First-principles data

[HSE06-D3(BJ)//r2SCAN+rVV10] β-ZrF4(100), ligand transfer F* + CCl4 → Cl* + CFCl3, which hands Cl to a top Zr atom (originally bonded to 6 F), 1.54 nm² cell (remark: not checked against measurements): binding energy of the reactant on the surface before reaction (negative if bound) = -0.47 eV, energy change of reaction, separated reactants to products after desorption = -0.01 eV, ΔE from separated reactants to adsorbed products, prior to desorption = -0.05 eV, desorption energy of the gaseous reaction product = 0.04 eV
[rev-vdW-DF2] 3-atom titanium nucleus on the clean GaN(101̄0) surface, lowest form found, unreacted with the surface (remark: the same calculation in r2SCAN+rVV10 missed its lab check; rests on an intact structure that is metastable against reacting with the surface): average adatom–adatom binding energy per atom of the cluster, isolated-adatom reference (positive = attractive) = 0.06 eV, energy per metal atom referenced to the bulk phase of the metal = 0.46 eV, E_b/n relative to isolated gas-phase atoms (positive = bound) = 4.92 eV
[r2SCAN-D4//PBE0-D3(BJ)] gas-phase reaction Ge(OtBu)2 → Ge(OH)(OtBu) + Me2C=CH2 (remark: not checked against measurements): one-step enthalpy of the transition state relative to the reactants at 298 K = 208.5 kJ mol⁻¹
[ωB97M-V/SMD//B3LYP-D4] the aqueous oxidation of the Si-Ge bond of Si(SiH3)2(OH)-GeH3 (a cluster model of SiGe) by peracetic acid, 3 further explicit waters, etchant at 1 mol/L, multistep oxidation (remark: this method missed its lab check; the change with temperature is unreliable; ωB97M-V's barriers for Ge and SiGe are far above those from measured etch rates): Gibbs free energy barrier at 80 °C (largest rise from the reactants or any preceding minimum) = 99.4 kJ mol⁻¹, log10(k_Eyring/s⁻¹) per bond at 80 °C with 1 mol/L etchant = -1.8
[transition-state theory on rev-vdW-DF2//r2SCAN+rVV10] a-TiO₂ with a surface OH coverage of 4.1 per nm², reaction O-H* + HfCp(OMe)3 → O-Hf(C5H5)(OMe)2* + MeOH (HfCp(OMe)3 = (cyclopentadienyl)trimethoxohafnium), 1.46 nm² cell, gas at 10 Pa (remark: not checked against measurements; one patch of a glass that a learned potential made; with estimated vibrations): E_A (Arrhenius) for volatile product desorption at 250 °C = 1.15 eV, log10(k_des/s⁻¹) of the gaseous product at 250 °C = 7.4
[HSE06] La on Zr's site in a stack of orthorhombic Hf0.5Zr0.5O2 between W(001) electrodes with 6.0 more O per nm², 2.7 Å from the electrode's outer plane at interface 1, at a site bonded to 7 O, 7.5×10¹³ per cm² (remark: one site in one model; includes a wider rearrangement of the stack; another form of the defect shifts it differently; only its sign was checked against measurements): ΔSBH for electrons (positive = increase in effective work function) = -0.19 eV
[r2SCAN+rVV10] P21/c monoclinic phase of ZrO₂ with Ti dopants occupying 6.25% of cation sites, clamped to the polar phase's (001) plane at +1% biaxial strain, in its own lowest orientation, one quasi-random Zr30Ti2O64 cell (remark: not checked against measurements): relative energy with respect to the ferroelectric Pca2_1 film = -31.7 meV per formula unit
[r2SCAN+rVV10] amorphous Al2O3, reaction Al-O + NH3 → Al-NH2 + H-O of one molecule with one Al-O bond, at one 1.82 Å bond picked as typical, with the attacked Al bonded to 5 O, and the leaving O to 3 Al at angles of 118° and 132° to the bond (remark: this method missed its lab check on reaction energies; a learned potential made the glass; other bonds change too; the search is unsure in glasses with a metal; the attacked bond doesn't fully break): E(product) − E(empty glass) − E(free molecule) = 1.73 eV
[ωB97M-V//r2SCAN+rVV10] hexafluorobutadiene adsorbed on bare InP(110), coverage 0.68 per nm², intact (remark: the same calculation in r2SCAN+rVV10 missed its lab check): electronic adsorption energy ΔE_ads, exothermic negative = -1.38 eV
[r2SCAN+rVV10] hydroxylated bixbyite In₂O₃(111) with 3.4 bridging OH/nm², reaction O-H* + Hf(NMe2)4 → O-Hf(NMe2)3* + HNMe2 (first ligand exchange), 1.78 nm² cell: TS distance between the H and N atoms that become bonded = 1.35 Å, TS distance between the Hf and O atoms that become bonded = 2.13 Å, R(O-H) in the transition-state geometry, bond broken = 1.16 Å, R(Hf-N) in the transition-state geometry, bond broken = 2.20 Å, lower bound on ν_imag at the transition state = 459 cm^-1
[harmonic transition-state theory on RPBE//rev-vdW-DF2] reaction TiCl* + H* → Ti* + HCl* on Si-terminated C54-TiSi2(111): log₁₀(k_1/s⁻¹), forward step, per site with θ = 1 for each adsorbed reactant, T = 200 °C = -10.8, log₁₀(k_1/s⁻¹), forward step, per site with θ = 1 for each adsorbed reactant, T = 300 °C = -6.6, log₁₀(k_1/s⁻¹), forward step, per site with θ = 1 for each adsorbed reactant, T = 400 °C = -3.7, log10(k_rev/s⁻¹) at 300 °C, per site at unit coverages = 10.3
[optB88-vdW//rev-vdW-DF2] Al adatom layer on Al/Ru-terminated RuAl(110), 1.01 nm² cell (remark: not checked against measurements; at best metastable in rev-vdW-DF2): mean formation energy per adsorbate at 13.8 per nm², against Al(s) = -0.69 eV
[rev-vdW-DF2] Ru(cyclo[C(CH(CH3)2)CHCHC(CH2)CHCH])(tmm) adsorbed on Ru(0001), tmm: trimethylenemethane: shortest Ru_ads–Ru_surf distance = 2.33 Å, shortest C–Ru bond length between adsorbate and surface = 2.14 Å, longest Ru-C bond length in the adsorbate = 2.22 Å, maximum C–C bond distance in the adsorbate = 1.54 Å
[HSE06 on r2SCAN geometries] amorphous GaZnO_x (Ga/Zn = 1/5), Zn atom (bonded to 4 O at 1.94 to 2.06 Å), defect-free, quenched sample 2 (remark: such values missed their lab check; a learned potential made the glass): QCC C_Q for Zn-67 = 29.2 MHz
[harmonic transition-state theory on RPBE//rev-vdW-DF2] the reaction IrF5* → IrF4* + F* on Si-terminated IrSi(011) (axes b < a < c): log₁₀ of the forward rate constant k_f (s⁻¹) at 200 °C = 11.7, log₁₀ of the forward rate constant k_f (s⁻¹) at 300 °C = 12.0, log₁₀ of the forward rate constant k_f (s⁻¹) at 400 °C = 12.1, log10(k_rev/s⁻¹) at 300 °C, per site at unit coverages = -5.2
[scalar-relativistic MP2] isolated system of one neutral cobalt atom and one neutral niobium atom, lowest electronic state found, relative to the separate atoms (remark: not checked against measurements; far from CCSD(T), as second order isn't enough): interaction potential at an internuclear distance of 1.4 Å = 3.089 eV
[CCSD(T)//ωB97X-D3(BJ)] gaseous Ir(OMe), name: methoxoiridium (remark: not checked against measurements; not a one-electron transition, so may not be a spectrum's first strong band): IE_v = 8.38 eV
[HISS] nitrogen replacing a dangling-bond silicon atom back-bonded to three silicon atoms close to the Si(001)–HfO₂ interface, 0.6 Å into the Si from interface 1, the upper (001) face of Si against HfO2 (remark: one site in one model; not checked against measurements): passivation reaction energy (negative if exothermic) exchanging atoms with N2 molecules and Si (Fermi level at mid-gap of Si) = -0.60 eV
[r2SCAN+rVV10] antipolar o-Hf₀.₅Zr₀.₅O₂ (100) film (Pbca, freestanding, 6 cation layers thick), indexed on a 10.0 × 5.2 × 5.1 Å cell, Hf and Zr in alternate planes, bare (remark: not checked against measurements): surface energy γ (mean of both faces) = 2.23 J m⁻², ΔE_tot w.r.t. the bulk P21/c phase = 638.0 meV per cation, bulk energy of the parent phase with respect to monoclinic P21/c bulk = 21.6 meV per cation, magnitude of the vacuum potential step across the slab = 0.00 eV
[r2SCAN+rVV10//rev-vdW-DF2] CH₃O adsorbed on the Mo(110) surface precovered with 2.7 × 10^14 CH₂CHCH₂/cm², 1.12 nm² cell (remark: the same calculation in rev-vdW-DF2 missed its lab check on clean surfaces): ΔE_form with CH₄, H₂O and H₂ gases as the energy reference = -0.37 eV, adsorption energy relative to that on the clean surface (positive = destabilized) = 0.19 eV
[B2GP-PLYP-D3(BJ)//ωB97X-D3(BJ)] gas-phase dissociation Ru(CO)3(thf) → Ru(CO)3 + THF, thf: tetrahydrofuran (remark: not checked against measurements): D_0 = 1.44 eV
[ωB97M-V/C-PCM//B3LYP-D4 with no outer waters] [Co(H₂O)₆]²⁺ + CH₃O₃S⁻ = [Co(CH₃O₃S)(H₂O)₅]⁺ + H₂O (aqueous), ligand, in any protonation state: methanesulfonate (remark: the same calculation in ωB97M-V/SMD missed its lab check): log K for binding at 25 °C = 6.2
[r2SCAN+rVV10//rev-vdW-DF2] the reaction CCHCHCCHC(C)O* → CCHCHCCHCO* + C* on Rh(211) (remark: the same calculation in rev-vdW-DF2 missed its lab check; the slab's lower magnetic state isn't used): activation energy from the adsorbed reactant = 0.74 eV
[HSE06 + Boltzmann transport with a constant mean free path] gamma-Nb₄N₃, r2SCAN structure (remark: not checked against measurements): transverse Lorentz-force magnetoresistance Δρ/ρ (mean over three axes, B × MFP = 100 T nm) = 0.76 %, transverse Lorentz-force magnetoresistance Δρ/ρ (mean over three axes, B × MFP = 1000 T nm) = 25 %, longitudinal orbital magnetoresistance Δρ/ρ at Bℓ = 100 T nm, averaged over three axes = 0.20 %, longitudinal orbital magnetoresistance Δρ/ρ at Bℓ = 1000 T nm, averaged over three axes = 4.8 %
[LAK on r2SCAN geometries] amorphous InGaZnO4 of low density (5.53 g/cm³), O atom (bonded to 2 In and 1 Ga at 1.86 to 2.15 Å), defect-free, quenched sample 3 (remark: such values missed their lab check; a learned potential made the glass; the sign means little, as η is near 1): ¹⁷O quadrupolar coupling constant C_Q = 4.57 MHz
[r2SCAN+rVV10] wz-Al₀.₇₅Sc₀.₂₅N:Zn,Zr with 2.08% Zn and 2.08% Zr as percentages of all cation sites, stress-free, one quasi-random Al34Sc12ZrZnN48 cell: static dielectric constant perpendicular to c at fixed strain = 9.31, ε_33^S (static) = 12.34
[r2SCAN+rVV10 with HSE06 band edges] monoclinic As₂Se₃ (space group P2₁/c), nitrogen replacing selenium, on the 4e site with 2 As neighbours at a mean 2.41 Å, with the pure elements as reservoirs (remark: not checked against measurements): defect formation energy at mid-gap = 1.63 eV, q minimizing the formation energy E_f(q) at E_F = E_g/2 above the VBM = -1 e
[r2SCAN+rVV10] slab model of the orthorhombic Pca21 HfO₂ (100) surface (free-standing, 6 cation layers), polar axis c, 2×1 cell, bare (remark: not checked against measurements): ratio of mid-film to bulk polar displacement along the bulk polar direction = 85 %, in-plane polar displacement of cations relative to anions at the film centre (magnitude) = 0.245 Å, magnitude of the out-of-plane cation–anion polar displacement at the film center = 0.000 Å
[r2SCAN+rVV10] BuNH2 adsorbed on Si(100)-(2×1), with one OH and one H on each dimer, and every OH on the same side of the row, coverage 0.85 per nm², intact: smallest H-acceptor separation among surface-donated O-H···N hydrogen bonds = 1.59 Å
[B2GP-PLYP-D3(BJ)//ωB97X-D3(BJ)] gas-phase dissociative ionization e⁻ + SnEt3Cl → SnEt2Cl⁺ + C2H5 + 2 e⁻ (remark: not checked against measurements): thermochemical onset at 0 K = 9.43 eV
[r2SCAN+rVV10] methylated amorphous SiO2 (a model of SiOCH), with 2.8 Si-CH3 and 1.4 OH per nm², reaction O-H* + RuCp2 → O-Ru(C5H5)* + CpH (RuCp2 = bis(cyclopentadienyl)ruthenium), 1.45 nm² cell (remark: not checked against measurements; one patch of a glass that a learned potential made; the slab may have a lower form): reaction energy from the separated reactants to the adsorbed products = 0.45 eV, ΔE_r for non-interacting reactants going to non-interacting products = 2.08 eV, reaction energy for desorption of the gaseous product = 1.64 eV
[r2SCAN+rVV10] a shorted capacitor of tetragonal (P4mm) BaTiO3 (001) between Ni-ended NiAl(001) electrodes, 17 cation planes thick, ending in TiO2, CsCl-type NiAl strained to fit the film, abrupt single-domain model (remark: not checked against measurements; carriers spilled into the film in r2SCAN+rVV10, so barriers and fields reflect a pinned band edge, not the interface): film-center-to-bulk ratio of out-of-plane polarization = 79 %